DFT results

compound & symmetry & system & theory & remark & result \\
\hline
rhombohedral PbMgO3 & #148 & - & r²SCAN & - & bulk modulus B 138 GPa \\
wurtzite-stannite Cu2MnSiSe4 & - & - & r²SCAN & - & modulus of elasticity in shear 25 GPa; elastic modulus 66 GPa \\
Co3ZnN & Pm-3m & (100) surface & r²SCAN & - & surface energy γ 1.8 J/m2 \\
orthorhombic Te2SeO7 & #31 & (120) surface & r²SCAN & - & surface energy γ 0.3 J/m2 \\
hexagonal NaHgSb & #186 & - & r²SCAN & - & bulk modulus B 39 GPa \\
Ti2Cu3 & P4/nmm & - & GGA-PBEsol & - & modulus of elasticity in shear 65 GPa; elastic modulus 171 GPa \\
trigonal Li2NiO2 & #164 & - & r²SCAN+U & - & modulus of elasticity in shear 83.5 GPa; elastic modulus 206 GPa \\
orthorhombic V3CP & #63 & - & GGA-PBEsol & - & ΔHf -0.8 eV per atom \\
Ba3In2O5F2 & I4/mmm & - & HSE & - & theoretical Eg (direct) 4.30 eV \\
hexagonal LuFeO3 & #185 & - & r²SCAN & - & modulus of elasticity in shear 78 GPa; elastic modulus 205 GPa \\
rhombohedral Mg2Sc3CrS8 & #166 & - & r²SCAN & - & net magnetization 0.0 μB per atom \\
tetragonal Ba3PbCl4F4 & #99 & - & r²SCAN & - & ΔHf -3.2 eV per atom \\
cubic Ta2WRe & #225 & (211) surface & r²SCAN & - & workfunction 4.1 eV \\
BaNd2Mn2O7 & I4/mmm & - & r²SCAN & 4f moments left out; the magnetic order is undecided & maximum on-site magnetic moment 3.37 μB; μ_0M_s 0.60 T; abs(P(EF)) 100 %; energy change from FM to the most stable non-FM ordering 0.0 meV per magnetic atom \\
monoclinic Cu2FeO2(BO3) & #14 & - & HSE & - & V/N 10 Å³ per atom \\
monoclinic RbCu2S3 & #12 & (310) surface & r²SCAN & - & workfunction 4.1 eV \\